Calculated properties

r2SCAN gives monoclinic Sr<sub>2</sub>LaCu<sub>9</sub> in C2/m an average DOS within approximately ±0.4 eV of the Fermi level of 0.505 states/eV per atom.